First-principles data

r²SCAN+rVV10 run on Fm-3m Ag(100) on Fm-3m BaO(100) finished: shortest nearest-neighbour distance across the interface = 2.80 angstrom, interface dipole potential = 1.99 eV
r²SCAN+rVV10 run on Fm-3m Cu(110) on F-43m BeSe(110) (remark: this method failed a lab check: work of separation) finished: W_sep = 1.14 J m⁻²
r²SCAN+rVV10 run on Pm-3m Ba3SnO(100) on I4/mmm Gd2BiO2(001) finished: W_sep = 1.81 J m⁻², shortest nearest-neighbour distance across the interface = 3.42 angstrom, work function of Ba3SnO minus that of Gd2BiO2 = -2.44 eV
r²SCAN+rVV10 run on Ni3P(110)/SnS(100) junction (remark: this method failed a lab check: work of separation) finished: W_sep = 1.17 J m⁻²
r²SCAN with HSE06 band edges run on Zn/CdS(000-1) interface (remark: this method failed a lab check: a barrier's change between two contacts on one III–V crystal; this method failed a lab check: a barrier's change between two nitrides or other such compounds on Si or Ge) finished: n-type Schottky barrier height = -0.17 eV, p-type Schottky barrier height = 2.33 eV
r²SCAN with HSE06 band edges run on crystalline MoZrN2 on a-ZrO2, interfacial oxygen 7 nm⁻² (remark: a learned potential made the glass; doubtful) finished: p-type Schottky barrier height = 3.117 eV
r²SCAN+rVV10 run on SrF2(110)/Pt(110) junction (remark: this method missed its lab check) finished: clamped-ion relative permittivity of the film in the thickness direction = 2.18
DFT-r2SCAN run on interfacial nitrogen impurity on silicon lattice sites, MoSi2(110) on Si(111), 1.95·10¹⁴ at./cm² (remark: another sort of site lies lower; an idealized interface; this method failed its lab check) finished: electron Schottky barrier height shift, doped minus undoped = 0.06 eV